Relaxed structures from a DFT study of interstitial V at the 30° Shockley partial in Si (Fd-3m)

They can include metastable forms and reference structures, such as a clean host or a free molecule. Learned potentials proposed many of the starting structures, and made any amorphous part.

The defect in the dipole's cell (Si576V, net moment 1 μB), relaxed in r2SCAN:
577
Lattice="20.5541 -18.8822 0.9265 19.5229 18.8822 -0.7957 0 0 15.3992" pbc="T T T"
Si 11.993 9.029 -0.32
Si 27.568 9.818 -0.262
Si 16.5 5.888 -0.151
Si 25.39 6.669 -0.169
Si 25.362 9.018 -0.184
Si 14.233 9.81 -0.204
Si 14.257 12.178 -0.183
Si 16.55 3.532 -0.085
Si 23.224 3.529 -0.072
Si 23.177 5.882 -0.121
Si 18.726 6.667 -0.122
Si 18.706 9.024 -0.138
Si 20.93 9.806 -0.133
Si 20.938 12.163 -0.105
Si 23.158 12.948 -0.131
Si 16.499 12.955 -0.116
Si 23.192 15.304 -0.066
Si 21.017 2.74 -0.047
Si 16.556 15.316 -0.042
Si 18.799 16.108 -0.018
Si 12.379 -0.412 0.139
Si 18.913 -0.398 0.081
Si 14.551 0.389 0.067
Si 21.118 0.386 0.061
Si 12.422 -2.78 0.264
Si 25.759 -2.746 0.252
Si 28.088 -6.661 0.401
Si 10.286 -6.033 0.432
Si 10.282 -3.725 0.434
Si 30.326 -3.447 0.441
Si 30.322 -5.837 0.501
Si 8.048 -6.731 0.557
Si 5.877 -2.776 0.67
Si 32.595 -2.718 0.822
Si 5.951 -0.394 0.847
Si 3.787 0.408 0.939
Si 39.547 -0.406 1.066
Si 37.356 0.402 1.118
Si 4.065 2.763 1.159
Si 6.333 3.529 1.24
Si 32.805 -0.376 1.282
Si 6.378 5.894 1.316
Si 33.167 3.608 1.395
Si 33.169 5.964 1.459
Si 8.627 6.647 1.516
Si 28.723 6.704 1.621
Si 28.688 9.045 1.635
Si 10.876 9.841 1.577
Si 9.184 -0.625 1.716
Si 10.949 2.693 1.679
Si 30.902 2.87 1.668
Si 13.136 5.879 1.679
Si 26.518 5.899 1.745
Si 15.357 9.031 1.735
Si 13.173 3.516 1.761
Si 26.543 3.547 1.776
Si 19.844 5.881 1.811
Si 15.367 6.668 1.758
Si 22.062 6.663 1.803
Si 22.038 9.016 1.788
Si 17.589 9.81 1.783
Si 24.254 9.797 1.752
Si 24.253 12.146 1.775
Si 17.605 12.17 1.811
Si 19.835 12.954 1.828
Si 28.829 -0.386 1.942
Si 24.478 0.39 1.939
Si 17.679 2.743 1.862
Si 24.345 2.744 1.851
Si 19.896 3.526 1.868
Si 19.885 15.311 1.899
Si 22.111 16.106 1.882
Si 15.596 -0.4 2.04
Si 22.273 -0.4 1.977
Si 11.245 0.366 2.036
Si 17.801 0.391 2.003
Si 17.971 -16.111 2.089
Si 20.196 -15.317 2.07
Si 20.246 -12.961 2.146
Si 20.179 -3.535 2.111
Si 15.725 -2.754 2.127
Si 22.396 -2.753 2.117
Si 15.848 -12.161 2.203
Si 22.475 -12.178 2.163
Si 15.831 -9.812 2.224
Si 22.489 -9.819 2.193
Si 18.045 -9.024 2.188
Si 24.721 -9.041 2.241
Si 18.019 -6.672 2.177
Si 24.708 -6.68 2.221
Si 13.572 -5.907 2.24
Si 20.235 -5.889 2.168
Si 13.527 -3.554 2.191
Si 26.9 -3.53 2.218
Si 11.379 -9.059 2.329
Si 26.939 -5.893 2.299
Si 9.168 -2.885 2.327
Si 29.124 -2.71 2.299
Si 30.88 0.615 2.276
Si 29.201 -9.852 2.4
Si 11.374 -6.721 2.367
Si 31.449 -6.658 2.461
Si 6.942 -5.96 2.501
Si 6.96 -3.621 2.546
Si 33.698 -5.904 2.658
Si 33.74 -3.538 2.731
Si 7.255 0.364 2.696
Si 36.006 -2.766 2.814
Si 2.715 -0.407 2.857
Si 0.525 0.4 2.909
Si 36.277 -0.406 3.035
Si 34.107 0.394 3.128
Si 7.477 2.705 3.149
Si 34.217 2.757 3.308
V 32.024 4.442 3.433
Si 32.082 6.8 3.443
Si 9.748 3.432 3.534
Si 9.754 5.824 3.475
Si 11.993 9.03 3.531
Si 29.695 3.669 3.564
Si 29.803 5.994 3.558
Si 11.988 6.649 3.576
Si 14.231 9.815 3.648
Si 27.583 9.803 3.587
Si 14.317 2.735 3.727
Si 27.59 2.728 3.717
Si 16.495 5.883 3.699
Si 23.186 5.881 3.725
Si 18.721 6.665 3.728
Si 25.398 6.67 3.676
Si 18.706 9.023 3.71
Si 25.368 9.02 3.666
Si 20.93 9.807 3.716
Si 14.251 12.185 3.672
Si 20.944 12.164 3.742
Si 23.167 12.949 3.716
Si 16.493 12.958 3.738
Si 27.689 0.368 3.844
Si 21.026 2.741 3.801
Si 16.543 3.525 3.766
Si 23.234 3.528 3.777
Si 16.544 15.318 3.813
Si 23.214 15.307 3.778
Si 18.785 16.109 3.837
Si 18.956 -0.396 3.919
Si 25.512 -0.41 3.915
Si 14.438 0.385 3.948
Si 21.16 0.388 3.899
Si 21.278 -16.114 3.99
Si 16.885 -15.301 4.026
Si 23.52 -15.322 4.017
Si 19.057 -2.75 4.026
Si 12.225 -0.43 4.045
Si 16.934 -12.952 4.111
Si 23.579 -12.963 4.092
Si 19.148 -12.169 4.082
Si 19.149 -9.813 4.111
Si 21.372 -9.033 4.115
Si 21.351 -6.678 4.102
Si 16.906 -5.892 4.103
Si 23.575 -5.901 4.13
Si 16.849 -3.539 4.051
Si 23.521 -3.546 4.065
Si 12.415 -2.777 4.122
Si 25.74 -2.755 4.106
Si 25.82 -12.188 4.158
Si 12.502 -9.778 4.241
Si 25.844 -9.821 4.181
Si 14.729 -9.029 4.16
Si 14.695 -6.679 4.154
Si 28.084 -9.041 4.297
Si 28.091 -6.661 4.25
Si 10.243 -5.917 4.292
Si 30.329 -5.842 4.348
Si 10.224 -3.556 4.299
Si 30.341 -3.454 4.287
Si 8.046 -6.732 4.408
Si 5.917 -2.795 4.512
Si 6.13 -0.432 4.635
Si 32.624 -2.736 4.653
Si 3.923 0.39 4.742
Si 30.926 0.617 4.722
Si 32.975 -0.402 5.023
Si 39.488 -0.404 4.953
Si 37.294 0.402 5.017
Si 4.084 2.755 4.999
Si 6.346 3.519 5.074
Si 6.387 5.887 5.158
Si 33.169 3.619 5.325
Si 30.923 2.855 5.387
Si 33.163 6.003 5.386
Si 8.632 6.646 5.361
Si 10.875 9.842 5.428
Si 10.922 2.679 5.543
Si 13.127 5.869 5.532
Si 28.708 6.697 5.514
Si 28.684 9.038 5.504
Si 13.158 3.501 5.615
Si 26.503 5.895 5.6
Si 15.361 6.661 5.608
Si 22.062 6.662 5.648
Si 15.355 9.024 5.583
Si 22.036 9.015 5.636
Si 17.589 9.806 5.631
Si 24.252 9.794 5.601
Si 24.249 12.142 5.629
Si 28.982 -0.359 5.702
Si 17.683 2.744 5.708
Si 24.334 2.742 5.716
Si 19.899 3.527 5.715
Si 26.528 3.544 5.653
Si 19.845 5.881 5.658
Si 17.609 12.166 5.657
Si 19.84 12.952 5.674
Si 19.893 15.31 5.741
Si 22.121 16.106 5.722
Si 15.631 -0.402 5.845
Si 17.827 0.392 5.824
Si 24.44 0.389 5.837
Si 17.953 -16.111 5.939
Si 20.183 -15.317 5.928
Si 22.245 -0.403 5.857
Si 20.241 -12.96 6.002
Si 22.47 -12.174 6.018
Si 15.846 -12.148 6.045
Si 22.489 -9.814 6.045
Si 18.045 -9.02 6.041
Si 18.017 -6.669 6.032
Si 20.233 -5.889 6.021
Si 13.533 -3.559 6.039
Si 20.175 -3.536 5.965
Si 15.73 -2.756 5.968
Si 22.391 -2.755 5.971
Si 11.089 0.347 5.986
Si 15.832 -9.804 6.08
Si 24.722 -9.034 6.093
Si 24.715 -6.671 6.07
Si 13.576 -5.912 6.084
Si 26.949 -5.88 6.146
Si 26.917 -3.512 6.064
Si 29.153 -2.691 6.135
Si 29.202 -9.853 6.249
Si 11.376 -9.069 6.189
Si 11.377 -6.731 6.173
Si 31.445 -6.657 6.315
Si 9.142 -2.875 6.304
Si 6.936 -5.963 6.354
Si 6.942 -3.626 6.424
Si 33.69 -5.897 6.517
Si 33.728 -3.528 6.598
Si 7.09 0.392 6.649
Si 35.992 -2.764 6.674
Si 2.776 -0.406 6.654
Si 0.583 0.399 6.718
Si 36.152 -0.399 6.93
Si 9.14 -0.623 6.959
Si 33.939 0.41 7.04
Si 7.448 2.723 7.019
Si 34.182 2.768 7.203
Si 9.747 5.829 7.329
Si 32.016 6.728 7.296
Si 9.732 3.441 7.391
Si 29.841 3.557 7.376
Si 29.827 5.91 7.406
Si 11.985 6.649 7.427
Si 11.993 9.029 7.379
Si 27.565 9.814 7.434
Si 16.5 5.888 7.548
Si 25.381 6.665 7.527
Si 25.359 9.014 7.517
Si 14.233 9.81 7.495
Si 14.258 12.178 7.516
Si 27.844 0.421 7.638
Si 14.331 2.736 7.573
Si 27.656 2.766 7.564
Si 16.55 3.532 7.614
Si 23.22 3.529 7.633
Si 23.17 5.881 7.578
Si 18.726 6.667 7.577
Si 18.706 9.024 7.561
Si 20.93 9.805 7.566
Si 20.938 12.162 7.594
Si 23.158 12.947 7.568
Si 16.5 12.954 7.582
Si 23.192 15.303 7.633
Si 25.634 -0.395 7.735
Si 21.014 2.739 7.655
Si 16.558 15.313 7.655
Si 18.8 16.107 7.681
Si 21.289 -16.115 7.833
Si 12.379 -0.413 7.838
Si 18.912 -0.399 7.781
Si 14.551 0.388 7.766
Si 21.117 0.385 7.762
Si 16.877 -15.308 7.888
Si 23.53 -15.324 7.858
Si 23.584 -12.965 7.936
Si 19.14 -12.17 7.936
Si 16.84 -3.538 7.904
Si 23.532 -3.535 7.913
Si 19.048 -2.751 7.878
Si 16.918 -12.952 7.961
Si 25.826 -12.194 8.003
Si 19.15 -9.813 7.962
Si 25.846 -9.825 8.028
Si 14.708 -9.035 8.014
Si 21.373 -9.031 7.967
Si 14.683 -6.685 8.008
Si 21.357 -6.673 7.951
Si 16.894 -5.892 7.956
Si 23.583 -5.893 7.979
Si 12.422 -2.781 7.964
Si 25.758 -2.746 7.952
Si 12.491 -9.813 8.105
Si 28.085 -9.041 8.146
Si 28.088 -6.66 8.101
Si 10.286 -6.036 8.136
Si 10.283 -3.727 8.134
Si 30.327 -3.445 8.142
Si 30.323 -5.836 8.202
Si 8.048 -6.735 8.253
Si 5.877 -2.776 8.369
Si 32.597 -2.717 8.525
Si 5.951 -0.394 8.546
Si 3.786 0.408 8.638
Si 39.55 -0.407 8.764
Si 37.36 0.399 8.816
Si 4.064 2.763 8.859
Si 6.332 3.529 8.94
Si 32.816 -0.376 8.983
Si 6.38 5.894 9.016
Si 33.103 3.618 9.141
Si 33.133 5.954 9.188
Si 8.628 6.647 9.215
Si 30.898 2.876 9.345
Si 28.695 6.718 9.32
Si 28.686 9.055 9.334
Si 10.876 9.84 9.276
Si 9.184 -0.626 9.414
Si 10.95 2.693 9.377
Si 13.137 5.879 9.378
Si 26.501 5.896 9.443
Si 15.357 9.03 9.434
Si 13.173 3.516 9.46
Si 26.542 3.543 9.492
Si 19.841 5.88 9.512
Si 15.368 6.668 9.457
Si 22.059 6.662 9.503
Si 22.036 9.015 9.488
Si 17.589 9.809 9.482
Si 24.252 9.796 9.452
Si 24.253 12.145 9.474
Si 17.606 12.169 9.511
Si 19.836 12.953 9.528
Si 28.828 -0.379 9.645
Si 24.475 0.391 9.641
Si 17.678 2.744 9.563
Si 24.345 2.744 9.556
Si 19.895 3.526 9.57
Si 19.886 15.31 9.599
Si 22.112 16.106 9.581
Si 15.596 -0.4 9.74
Si 22.271 -0.401 9.678
Si 11.245 0.366 9.735
Si 17.801 0.391 9.703
Si 17.967 -16.114 9.79
Si 20.193 -15.318 9.774
Si 20.245 -12.961 9.849
Si 20.178 -3.535 9.812
Si 15.725 -2.754 9.827
Si 22.395 -2.753 9.817
Si 15.823 -12.155 9.902
Si 22.475 -12.178 9.865
Si 15.824 -9.807 9.928
Si 22.489 -9.819 9.894
Si 18.04 -9.025 9.89
Si 24.721 -9.04 9.941
Si 18.017 -6.673 9.878
Si 24.709 -6.678 9.92
Si 13.57 -5.906 9.942
Si 20.234 -5.89 9.868
Si 13.527 -3.553 9.891
Si 26.902 -3.527 9.918
Si 26.94 -5.89 9.999
Si 9.168 -2.885 10.026
Si 29.125 -2.705 9.999
Si 30.887 0.617 9.96
Si 29.202 -9.852 10.1
Si 11.383 -9.058 10.054
Si 11.373 -6.722 10.074
Si 31.45 -6.659 10.16
Si 6.943 -5.962 10.198
Si 6.96 -3.622 10.243
Si 33.699 -5.905 10.358
Si 33.744 -3.54 10.432
Si 7.255 0.364 10.395
Si 36.012 -2.773 10.514
Si 2.716 -0.407 10.556
Si 0.525 0.399 10.609
Si 36.288 -0.417 10.735
Si 34.123 0.383 10.829
Si 7.478 2.705 10.848
Si 34.201 2.764 11.003
Si 32.028 6.72 11.131
Si 9.748 3.432 11.233
Si 29.788 3.717 11.242
Si 9.754 5.824 11.175
Si 11.993 9.03 11.23
Si 29.789 6.025 11.25
Si 11.989 6.649 11.276
Si 14.231 9.814 11.348
Si 27.581 9.809 11.287
Si 14.316 2.736 11.427
Si 27.651 2.769 11.415
Si 16.494 5.884 11.399
Si 23.181 5.881 11.426
Si 18.72 6.665 11.428
Si 25.392 6.672 11.377
Si 18.705 9.023 11.41
Si 25.367 9.022 11.366
Si 20.929 9.806 11.416
Si 14.252 12.183 11.372
Si 20.944 12.164 11.442
Si 23.167 12.949 11.415
Si 16.494 12.955 11.438
Si 27.695 0.402 11.541
Si 21.026 2.742 11.503
Si 16.542 3.526 11.466
Si 23.234 3.528 11.48
Si 16.546 15.315 11.515
Si 23.214 15.307 11.478
Si 18.787 16.107 11.538
Si 18.955 -0.396 11.619
Si 25.523 -0.399 11.614
Si 14.438 0.386 11.648
Si 21.159 0.389 11.6
Si 21.276 -16.116 11.692
Si 16.884 -15.311 11.738
Si 23.519 -15.322 11.718
Si 19.056 -2.749 11.726
Si 12.225 -0.43 11.745
Si 16.919 -12.955 11.808
Si 23.582 -12.963 11.791
Si 19.14 -12.171 11.782
Si 19.148 -9.815 11.811
Si 21.372 -9.033 11.815
Si 21.351 -6.677 11.801
Si 16.904 -5.892 11.803
Si 23.577 -5.898 11.83
Si 16.849 -3.539 11.751
Si 23.525 -3.542 11.765
Si 12.415 -2.776 11.821
Si 25.744 -2.746 11.805
Si 25.822 -12.188 11.858
Si 12.509 -9.831 11.945
Si 25.846 -9.821 11.88
Si 14.714 -9.028 11.863
Si 14.694 -6.68 11.854
Si 28.092 -6.661 11.95
Si 28.085 -9.041 11.997
Si 10.242 -5.912 11.994
Si 30.33 -5.842 12.047
Si 10.223 -3.553 11.999
Si 30.342 -3.454 11.985
Si 8.045 -6.727 12.108
Si 5.918 -2.796 12.211
Si 6.131 -0.433 12.334
Si 32.626 -2.737 12.353
Si 3.923 0.39 12.442
Si 30.934 0.611 12.417
Si 32.983 -0.408 12.723
Si 39.491 -0.407 12.655
Si 37.297 0.396 12.719
Si 4.086 2.754 12.697
Si 6.348 3.519 12.773
Si 33.127 3.62 12.94
Si 6.388 5.887 12.857
Si 33.142 5.955 13.028
Si 30.931 2.864 13.07
Si 8.633 6.645 13.061
Si 10.875 9.842 13.127
Si 10.922 2.679 13.243
Si 13.127 5.869 13.232
Si 28.7 6.721 13.212
Si 28.689 9.057 13.206
Si 13.158 3.501 13.315
Si 26.548 3.546 13.344
Si 26.503 5.898 13.299
Si 15.361 6.661 13.308
Si 15.355 9.024 13.283
Si 22.036 9.015 13.337
Si 17.588 9.806 13.332
Si 24.252 9.796 13.301
Si 24.249 12.144 13.329
Si 28.987 -0.359 13.392
Si 17.682 2.745 13.408
Si 24.348 2.745 13.414
Si 19.898 3.527 13.415
Si 19.845 5.882 13.359
Si 22.063 6.663 13.35
Si 17.609 12.166 13.358
Si 19.84 12.952 13.375
Si 19.893 15.31 13.442
Si 22.122 16.106 13.422
Si 15.631 -0.401 13.545
Si 17.827 0.392 13.524
Si 24.444 0.391 13.535
Si 17.953 -16.116 13.649
Si 20.183 -15.318 13.631
Si 22.247 -0.402 13.556
Si 20.244 -12.96 13.697
Si 15.831 -12.153 13.75
Si 22.472 -12.174 13.715
Si 22.49 -9.814 13.743
Si 18.042 -9.025 13.741
Si 18.015 -6.672 13.731
Si 20.232 -5.891 13.72
Si 13.534 -3.557 13.739
Si 20.175 -3.536 13.664
Si 15.73 -2.755 13.668
Si 22.391 -2.754 13.67
Si 11.089 0.347 13.686
Si 15.827 -9.805 13.776
Si 24.723 -9.034 13.792
Si 24.716 -6.671 13.769
Si 13.576 -5.909 13.784
Si 26.95 -5.88 13.845
Si 26.917 -3.512 13.763
Si 29.153 -2.692 13.832
Si 29.203 -9.854 13.948
Si 11.389 -9.067 13.873
Si 11.379 -6.731 13.871
Si 31.445 -6.658 14.014
Si 9.141 -2.872 14.004
Si 6.936 -5.962 14.056
Si 6.942 -3.625 14.124
Si 33.691 -5.899 14.216
Si 33.729 -3.531 14.298
Si 7.089 0.393 14.349
Si 35.992 -2.766 14.374
Si 2.776 -0.406 14.354
Si 0.584 0.399 14.419
Si 36.152 -0.401 14.632
Si 9.14 -0.621 14.66
Si 33.938 0.408 14.741
Si 7.448 2.723 14.718
Si 34.165 2.768 14.834
Si 9.747 5.829 15.029
Si 32.031 6.714 14.974
Si 9.732 3.441 15.09
Si 29.868 3.553 15.084
Si 29.838 5.908 15.091
Si 11.985 6.649 15.127
Si 27.852 0.419 15.333
Si 14.33 2.736 15.273
Si 27.676 2.765 15.258
Si 25.638 -0.395 15.432
Si 21.294 -16.115 15.533
Si 16.866 -15.311 15.596
Si 23.533 -15.324 15.556
Si 23.585 -12.965 15.635
Si 19.144 -12.172 15.629
Si 16.84 -3.538 15.603
Si 23.533 -3.535 15.612
Si 19.048 -2.751 15.577
Si 16.924 -12.955 15.658
Si 25.827 -12.194 15.702
Si 19.151 -9.815 15.659
Si 25.847 -9.825 15.727
Si 14.712 -9.035 15.713
Si 21.374 -9.031 15.665
Si 14.684 -6.685 15.706
Si 21.357 -6.674 15.65
Si 16.894 -5.892 15.655
Si 23.583 -5.893 15.678
Si 12.499 -9.822 15.79
Si 28.085 -9.042 15.845
